DFT results

ωB97X-D3(BJ) gives the product complex of the vapor-phase ligand redistribution SiH2I2 + Al(C2H5)3 → SiH2ICH2CH3 + Al(C2H5)2I (spin-zero state) an entropy minus the summed entropies of the isolated reactants, all at 1 bar and 298 K of -180.9 J/(mol K), an additional inter-reactant I–Al bond distance of 2.81 Å, a MBO(I–Al) for the additional bond between reactants 1 and 2 of 0.42 and a net charge of the first reactant fragment from Hirshfeld population analysis of 0.06 e.

ωB97X-D3(BJ) gives the reactant complex (RC) for the ligand-exchange reaction Nb(CH3)3Cl2 + SiH3N(CH3)2 → Nb(N(CH3)2)(CH3)2Cl2 + SiH3CH3 in the gas phase (spin-zero state) an entropy minus the summed entropies of the isolated reactants, all at 1 bar and 298 K of -211.8 J/(mol K) and a net charge of the first reactant fragment from Hirshfeld population analysis of -0.13 e.